DFT results

According to r2SCAN + T-matrix and Boltzmann transport, the Nb(C) defect in 4H-silicon carbide (4H, C(k) site, q = +2, 1 unpaired electron, off-center Nb, phonon-carrier scattering neglected, defect concentration 1×10²⁰ cm⁻³, T = 300 K, RTA) (remark: this method missed its lab check on dopants that give free carriers; the defect's scattering is probably a little low; leaves out scattering by the defect's spin or reorientation) has a frequency below which phonons contribute 50% of κ_L of 2.1 THz and a phonon mean free path at 50% cumulative thermal conductivity of 2300 nm. At the PBEsol (partly with r2SCAN force constants) + T-matrix and Boltzmann transport level, the O(P) defect in zinc-blende indium phosphide (charge 0, 1 unpaired e⁻, defect conc. 1E20/cm³, temp. 300 K, BTE-RTA) (remark: the same calculation in r2SCAN missed its lab check; leaves out scattering by the defect's spin or reorientation) shows a frequency below which phonons contribute 50% of κ_L of 1.3 THz and a phonon mean free path at 50% cumulative thermal conductivity of 510 nm. According to PBEsol (partly with r2SCAN force constants) + T-matrix and Boltzmann transport, the C(P) defect in zinc-blende gallium phosphide [F-43m, #216] (q = -1, defect density 1×10²⁰ cm⁻³, RTA at 300 K, without phonon-carrier scattering) (remark: the same calculation in r2SCAN missed its lab check on dopants that give free carriers; the defect's scattering is probably a little low) has a frequency below which phonons contribute 50% of κ_L of 1.8 THz and a phonon mean free path at 50% cumulative thermal conductivity of 700 nm. At the HSE06 (partly with r2SCAN force constants) + T-matrix and Boltzmann transport level, the Ta(Ga) defect in ZnInGaO4 (indium gallium zinc oxide) [R3m, #160] (single-mode RTA at T = 300 K, ordered approximant, net defect charge +2 e, 1×10²⁶ defects/m³, e-ph scattering omitted) (remark: the same calculation in r2SCAN missed its lab check on dopants that give free carriers; the defect's scattering is probably a little low; the real, disordered material conducts heat much less well) shows a frequency below which phonons contribute 50% of κ_L of 1.5 THz and a phonon mean free path at 50% cumulative thermal conductivity of 210 nm. According to PBEsol (partly with r2SCAN force constants) + T-matrix and Boltzmann transport, the O(As) defect in zinc-blende gallium arsenide [F-43m, #216] (q = +1, defect density 1×10²⁰ cm⁻³, RTA at 300 K, without phonon-carrier scattering) (remark: the same calculation in r2SCAN missed its lab check on dopants that give free carriers; the defect's scattering is probably a little low) has a frequency below which phonons contribute 50% of κ_L of 1.3 THz and a phonon mean free path at 50% cumulative thermal conductivity of 92 nm. According to HSE06 (partly with r2SCAN force constants) + T-matrix and Boltzmann transport, Cd on Ga's site in wurtzite GaN [P63mc] (charge -1, no free-carrier scattering, 1e20 defects/cm³, 300 K, relaxation-time approximation) (remark: the same calculation in r2SCAN missed its lab check on dopants that give free carriers; the defect's scattering is probably a little low) has a frequency below which phonons contribute 50% of κ_L of 2.0 THz and a phonon mean free path at 50% cumulative thermal conductivity of 840 nm. According to PBEsol (partly with r2SCAN force constants) + T-matrix and Boltzmann transport, the Y(Al) defect in α-alumina (charge state 0, defect concentration 1×10²⁰ cm⁻³, T = 300 K, within the RTA) (remark: the same calculation in r2SCAN missed its lab check) has a frequency below which phonons contribute 50% of κ_L of 4.8 THz and a phonon mean free path at 50% cumulative thermal conductivity of 37 nm. At the r2SCAN + T-matrix and Boltzmann transport level, the La(Hf) defect in m-hafnium oxide (q = -1, defect density 1×10²⁰ cm⁻³, RTA at 300 K, without phonon-carrier scattering) (remark: this method missed its lab check on dopants that give free carriers; the defect's scattering is probably a little low; the host's anharmonic force constants fit less well than usual) shows a frequency below which phonons contribute 50% of κ_L of 2.2 THz and a phonon mean free path at 50% cumulative thermal conductivity of 37 nm. According to r2SCAN + T-matrix and Boltzmann transport, the N(C) defect in C (carbon) [Fd-3m, #227] (charge 0, 1 unpaired e⁻, defect conc. 1E20/cm³, temp. 300 K, BTE-RTA) (remark: this method missed its lab check; leaves out scattering by the defect's spin or reorientation) has a frequency below which phonons contribute 50% of κ_L of 8.1 THz and a phonon mean free path at 50% cumulative thermal conductivity of 890 nm. At the r2SCAN + T-matrix and Boltzmann transport level, the As vacancy in cubic boron arsenide (q = +1, defect density 1×10²⁰ cm⁻³, RTA at 300 K, without phonon-carrier scattering) (remark: this method missed its lab check on dopants that give free carriers; a lower structure may have been missed; this charge state may not be the stable one) shows a frequency below which phonons contribute 50% of κ_L of 1.7 THz and a phonon mean free path at 50% cumulative thermal conductivity of 710 nm. According to r2SCAN + T-matrix and Boltzmann transport, the F(Si) defect in diamond cubic silicon (neutral, 1 unpaired electron, F relaxed off the site, like an interstitial beside a vacancy, 1e20 defects/cm³, 300 K, relaxation-time approximation) (remark: this method missed its lab check; leaves out scattering by the defect's spin or reorientation; rough, as its spin state depends on the k-points; rough, as an atom is too loosely held to be harmonic) has a frequency below which phonons contribute 50% of κ_L of 1.2 THz and a phonon mean free path at 50% cumulative thermal conductivity of 840 nm. According to r2SCAN + T-matrix and Boltzmann transport, the H(N) defect in wurtzite indium nitride [P63mc, #186] (q = +2, defect density 1×10²⁰ cm⁻³, RTA at 300 K, without phonon-carrier scattering) (remark: this method missed its lab check on dopants that give free carriers; the defect's scattering is probably a little low; rough, as an atom is too loosely held to be harmonic) has a frequency below which phonons contribute 50% of κ_L of 2.0 THz and a phonon mean free path at 50% cumulative thermal conductivity of 62 nm. At the PBEsol (partly with r2SCAN force constants) + T-matrix and Boltzmann transport level, B on O's site in MgO [Fm-3m] (charge +3, B relaxed off the site, like an interstitial beside a vacancy, no free-carrier scattering, 1e20 defects/cm³, 300 K, relaxation-time approximation) (remark: the same calculation in r2SCAN missed its lab check on dopants that give free carriers; the defect's scattering is probably a little low) shows a frequency below which phonons contribute 50% of κ_L of 5.4 THz and a phonon mean free path at 50% cumulative thermal conductivity of 28 nm. At the r2SCAN + T-matrix and Boltzmann transport level, the Li(In) defect in zinc-blende indium arsenide (q = -2, defect density 1×10²⁰ cm⁻³, RTA at 300 K, without phonon-carrier scattering) (remark: this method missed its lab check on dopants that give free carriers; the defect's scattering is probably a little low; the change in the bonds probably reaches beyond the atoms calculated; the host's gap nearly or wholly closes in this functional) shows a frequency below which phonons contribute 50% of κ_L of 0.86 THz and a phonon mean free path at 50% cumulative thermal conductivity of 370 nm. According to r2SCAN + T-matrix and Boltzmann transport, Re on Ge's site in diamond-cubic Ge [Fd-3m] (charge -1, no free-carrier scattering, 1e20 defects/cm³, 300 K, relaxation-time approximation) (remark: this method missed its lab check on dopants that give free carriers) has a frequency below which phonons contribute 50% of κ_L of 1.1 THz and a phonon mean free path at 50% cumulative thermal conductivity of 550 nm. At the r2SCAN + T-matrix and Boltzmann transport level, the Ge(Ga) defect in α-gallium oxide [R-3c, #167] (q = +1, defect density 1×10²⁰ cm⁻³, RTA at 300 K, without phonon-carrier scattering) (remark: this method missed its lab check on dopants that give free carriers; the defect's scattering is probably a little low) shows a frequency below which phonons contribute 50% of κ_L of 2.6 THz and a phonon mean free path at 50% cumulative thermal conductivity of 69 nm. According to PBEsol (partly with r2SCAN force constants) + T-matrix and Boltzmann transport, the Ca(Si) defect in zinc-blende Ge0.5Si0.5 (ordered structure, neutral charge state, off-center Ca, defect concentration 1×10²⁰ cm⁻³, T = 300 K, RTA) (remark: the same calculation in r2SCAN missed its lab check; rough, as its electronic state depends on the k-points; the real, disordered material conducts heat much less well; rough, as an atom is too loosely held to be harmonic; rough, as it relaxed to another structure than r2SCAN's; that move may be an artifact of one k-point; rough, as its distortion may be an artifact of one k-point; sensitive to a small gap between the defect's levels) has a frequency below which phonons contribute 50% of κ_L of 1.8 THz and a phonon mean free path at 50% cumulative thermal conductivity of 73 nm. According to PBEsol (partly with r2SCAN force constants) + T-matrix and Boltzmann transport, the Zr(Si) defect in β-silicon nitride (charge state 0, defect concentration 1×10²⁰ cm⁻³, T = 300 K, within the RTA) (remark: the same calculation in r2SCAN missed its lab check; may not be converged in the phonon mesh; this method makes the pure crystal's conductivity far too high) has a frequency below which phonons contribute 50% of κ_L of 3.1 THz and a phonon mean free path at 50% cumulative thermal conductivity of 66 nm. According to HSE06 (partly with r2SCAN force constants) + T-matrix and Boltzmann transport, the Zr(Zn) defect in zincite (zinc oxide) (q = +2, defect density 1×10²⁰ cm⁻³, RTA at 300 K, without phonon-carrier scattering) (remark: the same calculation in r2SCAN missed its lab check on dopants that give free carriers; the defect's scattering is probably a little low; the change in the bonds probably reaches beyond the atoms calculated) has a frequency below which phonons contribute 50% of κ_L of 2.1 THz and a phonon mean free path at 50% cumulative thermal conductivity of 100 nm. At the PBEsol (partly with r2SCAN force constants) + T-matrix and Boltzmann transport level, the O vacancy in rutile tin dioxide [P42/mnm, #136] (q = +2, defect density 1×10²⁰ cm⁻³, RTA at 300 K, without phonon-carrier scattering) (remark: the same calculation in r2SCAN missed its lab check on dopants that give free carriers; the defect's scattering is probably a little low; a lower structure may have been missed; this charge state may not be the stable one) shows a frequency below which phonons contribute 50% of κ_L of 2.6 THz and a phonon mean free path at 50% cumulative thermal conductivity of 52 nm. At the HSE06 (partly with r2SCAN force constants) + T-matrix and Boltzmann transport level, the C(Ga) defect in gallium antimonide-I (q = +1, defect density 1×10²⁰ cm⁻³, RTA at 300 K, without phonon-carrier scattering) (remark: the same calculation in r2SCAN missed its lab check on dopants that give free carriers; the defect's scattering is probably a little low) shows a frequency below which phonons contribute 50% of κ_L of 1.1 THz and a phonon mean free path at 50% cumulative thermal conductivity of 670 nm. At the PBEsol (partly with r2SCAN force constants) + T-matrix and Boltzmann transport level, B replacing Zn in ZnSe (charge +1, no free-carrier scattering, 1e20 defects/cm³, 300 K, relaxation-time approximation) (remark: the same calculation in r2SCAN missed its lab check on dopants that give free carriers; the defect's scattering is probably a little low) shows a frequency below which phonons contribute 50% of κ_L of 1.1 THz and a phonon mean free path at 50% cumulative thermal conductivity of 210 nm. At the PBEsol (partly with r2SCAN force constants) + T-matrix and Boltzmann transport level, the Ta(Al) defect in wurtzite aluminum nitride [P63mc, #186] (q = +2, defect density 1×10²⁰ cm⁻³, RTA at 300 K, without phonon-carrier scattering) (remark: the same calculation in r2SCAN missed its lab check on dopants that give free carriers; the defect's scattering is probably a little low) shows a frequency below which phonons contribute 50% of κ_L of 6.6 THz and a phonon mean free path at 50% cumulative thermal conductivity of 40 nm. At the PBEsol (partly with r2SCAN force constants) + T-matrix and Boltzmann transport level, As on B's site in BN [F-43m] (charge +1, 1 unpaired electron, no free-carrier scattering, 1e20 defects/cm³, 300 K, relaxation-time approximation) (remark: the same calculation in r2SCAN missed its lab check on dopants that give free carriers; the defect's scattering is probably a little low; leaves out scattering by the defect's spin or reorientation; from a small supercell, whose images affect the defect strongly) shows a frequency below which phonons contribute 50% of κ_L of 10 THz and a phonon mean free path at 50% cumulative thermal conductivity of 92 nm.